Simulation summary

Crystal	Space group	Method	Plasma frequency ωp of the free electrons [eV]
Cs4Rb2O (cesium rubidium oxide)	P21/m, #11	r2SCAN, from the optical spectrum	1.49
Er-Fe-Al compound ErFe2Al	P63/mmc, #194	r2SCAN, from the optical spectrum	1.72
t-PtBi2	-	r2SCAN, from the optical spectrum	3.35
MnVS3	R-3	r2SCAN, from the optical spectrum	1.37